We ran r2SCAN+rVV10 on alpha-manganese monotelluride in #194 and found that its vibrational free energy (50 K) is 20 meV/atom, its vibrational free energy (100 K) is 13 meV/atom, its vibrational free energy (200 K) is -13 meV/atom, its vibrational free energy (298 K) is -52 meV/atom, its vibrational free energy (600 K) is -215 meV/atom and its vibrational free energy (1000 K) is -490 meV/atom.